Computed values

[DFT-PBEsol] infinite-layer SrCuO2 (No. 123): bulk modulus B0 = 123 GPa
[MACE-MPA-0 (machine-learned potential)] RhNiCuZn (No. 216): bulk modulus B0 = 165 GPa
[DFT-PBEsol] FePt2Ni2 (No. 160): bulk modulus B0 = 241 GPa
[PET-MAD-S 1.6 (machine-learned potential)] Pd2CuIn (No. 156): bulk modulus B0 = 123 GPa
[DFT-r2SCAN] Rb2K2Mg4Bi3Sb (No. 107): bulk modulus B0 = 22 GPa
[DFT-PBEsol] Sn3Te2S2 (C2/m): bulk modulus B0 = 33 GPa
[DFT-PBEsol] Li4CaSc3 (Cmmm): bulk modulus B0 = 31 GPa
[DFT-PBEsol] Ca2Au3Bi (No. 191): bulk modulus B0 = 51 GPa
[PET-OMat-S (machine-learned potential)] Co4AgSe8 (No. 216): bulk modulus B0 = 54 GPa
[PET-OMat-S (machine-learned potential)] YZrN2 (No. 123): bulk modulus B0 = 191 GPa
[DFT-PBEsol] KLi2Sb (No. 59): bulk modulus B0 = 18 GPa
[vdW-DF2] ZrTiS2Se2 (No. 10): bulk modulus B0 = 31 GPa
[DFT-r2SCAN] Cd3AlGa2Bi3Te3 (No. 8): bulk modulus B0 = 41 GPa
[DFT-PBEsol] Au3AgSn3 (No. 148): bulk modulus B0 = 67 GPa
[SevenNet-l3i5 (machine-learned potential)] La3Pt2CuIn3 (No. 189): bulk modulus B0 = 78 GPa
[DFT-r2SCAN] CaHfIrGa (No. 216): bulk modulus B0 = 134 GPa
[EAM (force field)] Pt8Au (No. 71): bulk modulus B0 = 265 GPa
[DFT-PBEsol] Ag2MnCr2S6 (No. 12): bulk modulus B0 = 56 GPa
[MACE-MPA-0 (machine-learned potential)] Ti4Nb4Mo4Co3Cu (No. 215): bulk modulus B0 = 189 GPa
[PET-OMat-S (machine-learned potential)] V3SiGe5 (No. 5): bulk modulus B0 = 139 GPa
[DFT-r2SCAN] Al3GaBP5 (Cm): bulk modulus B0 = 98 GPa
[SevenNet-0 (machine-learned potential)] CuAgMnSiS4 (I-4): bulk modulus B0 = 64 GPa
[PET-MAD-S 1.6+D3(BJ) (machine-learned potential)] Cu4Hg2Si2Te5S3 (No. 1): bulk modulus B0 = 54 GPa
[PET-OMat-S (machine-learned potential)] Ta4NbFe (No. 12): bulk modulus B0 = 190 GPa